We ran HSE06 on Cd3SSeTe2Zn [Pm] and found that its hole mass (harmonic mean over directions) is 0.251 m_e and its energy of mixing from Cd3ZnSTe3 and Cd3ZnSSe3 in the Amm2 structure is 19.47 meV/atom.

When Cu2STe2Zr [C2/m] is calculated with r2SCAN+SOC, the hole mass (harmonic mean over directions) is 0.363 m_e.

When Cd2MgS5Zn2 [Imm2] is calculated with PBEsol, the hole mass (harmonic mean over directions) is 0.452 m_e, the shear modulus (Hill average) is 22.55 GPa, the Young's modulus (Hill average) is 60.80 GPa, the Poisson's ratio (Hill average) is 0.348 and the longitudinal speed of sound in a polycrystal is 4.868 km/s.

We ran TASK on YSc2InN4 [P2/m] and found that its hole mass (harmonic mean over directions) is 0.474 m_e.

When ClFRb [I4/mmm] is calculated with LDA (remark: doubtful), the hole mass (harmonic mean over directions) is 3.635 m_e.

We ran MS0 on a 2D form of BiSbSeTe2 [R-3m] (3 layers) and found that its hole mass (harmonic mean over directions) is 0.578 m_e.

We ran r2SCAN on N3Sc2Y [P4/nmm] and found that its hole mass (harmonic mean over directions) is 0.361 m_e.

When Y4Zr3O12 [R-3] is calculated with r2SCAN, the hole mass (harmonic mean over directions) is 1.130 m_e.

We ran r2SCAN+D3(BJ) on F2HfO6P2 [P-3m1] (remark: doubtful) and found that its hole mass (harmonic mean over directions) is 2.144 m_e.

When Ba2S6SiSn [C2] is calculated with mTASK, the hole mass (harmonic mean over directions) is 1.567 m_e and the median energy of the optical transitions is 8.530 eV.

We ran PBEsol on Ba2CrFO3 [P4/nmm] and found that its hole mass (harmonic mean over directions) is 2.112 m_e, its shear modulus (Hill average) is 45.12 GPa, its Young's modulus (Hill average) is 117.1 GPa, its elastic constant C11 is 192.3 GPa, its elastic constant C12 is 71.83 GPa and its elastic constant C13 is 62.97 GPa.

We ran LDA on GeMg2O4 [Pbam] and found that its hole mass (harmonic mean over directions) is 1.721 m_e.

We ran OFR2 on AgCuI4Mg [I-4] and found that its hole mass (harmonic mean over directions) is 0.820 m_e.

We ran r2SCAN on Ba2O8SrV2 [R-3m] and found that its hole mass (harmonic mean over directions) is 2.549 m_e and its energy of mixing from Ba3V2O8 and Sr3V2O8 in the R-3m structure is 15.59 meV/atom.

We ran rVV10 on a 2D form of GaHgITe [P3m1] (2 layers) and found that its hole mass (harmonic mean over directions) is 2.144 m_e.

We ran PBEsol on La2LiO6Ta [R-3] and found that its hole mass (harmonic mean over directions) is 1.363 m_e.

When MgCd4Te5 [R3m] is calculated with r2SCAN, the hole mass (harmonic mean over directions) is 0.272 m_e.

When ClHLi2 [R-3m] is calculated with r2SCAN, the hole mass (harmonic mean over directions) is 0.853 m_e.

When Zr2TiS6 [C2/m] is calculated with LDA, the hole mass (harmonic mean over directions) is 0.295 m_e.

When InScSe3Zn [P2_1/m] is calculated with r2SCAN, the hole mass (harmonic mean over directions) is 0.548 m_e.

When Al2Ga3P4Sb [Cm] is calculated with LDA (remark: doubtful), the hole mass (harmonic mean over directions) is 0.282 m_e.

We ran r2SCAN on CdNbO6Ta [Cm] and found that its hole mass (harmonic mean over directions) is 1.206 m_e, its shear modulus (Hill average) is 51.10 GPa, its Young's modulus (Hill average) is 134.0 GPa, its energy of mixing from CdTa2O6 and CdNb2O6 in the C2/m structure is -0.312 meV/atom, its Poisson's ratio (Hill average) is 0.311 and its longitudinal speed of sound in a polycrystal is 5.300 km/s.

We ran PBEsol on BeHg3S4 [I-42m] and found that its hole mass (harmonic mean over directions) is 0.164 m_e, its shear modulus (Hill average) is 23.06 GPa, its Young's modulus (Hill average) is 62.19 GPa, its elastic constant C11 is 88.03 GPa and its elastic constant C12 is 59.10 GPa.

We ran rVV10 on F6NiSn2 [P-3] and found that its hole mass (harmonic mean over directions) is 3.110 m_e and its largest spin moment on one atom is 1.675 μB.